First-principles data

ZnO (space group P42/mnm) by DFT (LDA) → calculated VBM–CBM gap 0.80 eV; vs expt.: ZnO (phase not stated): band gap 3.44 eV (direct, extrapolated to 0 K)
trigonal WSiC2 (space group No. 156) by SevenNet-0 (machine-learned potential) → C44 37.17 GPa